Compound  Symmetry  Functional  4d-projected local density of states at the Fermi level per eV per strontium atom  5d-projected local density of states at the Fermi level per eV per gold atom  3p-projected local density of states at the Fermi level per eV per aluminum atom  4s-projected local density of states at the Fermi level per eV per germanium atom  4p-projected local density of states at the Fermi level per eV per germanium atom
Sr2Au3Al4Ge  P-4m2  r²SCAN  0.49  0.083  0.43  0.071  0.29